Computed values

NaBO₂ (I-42d) by hybrid DFT (HSE06) => calculated minimum direct band gap 8.459 eV